{"formula": "Sc6Se5S", "sg": "#12", "xc": "r²SCAN", "resistivity times mean free path along worst axis [×10⁻¹⁶ Ω m²]": 202}